Simulation summary

Mo3 S4 Se1 Te1 (space group #8) (at 6 GPa) was studied in rVV10, where its volume equals 19 Å^3/atom. Within r2SCAN, Sr3Al2O6 (space group I4/mmm) (+1.6% biaxial strain in the (001) plane) is found to have a volume of 13 Å^3/atom.